DFT results

DFT (PBE) gives CrN3Nb2 (Immm, #71) a magnetic moment of 0.43 μB per atom.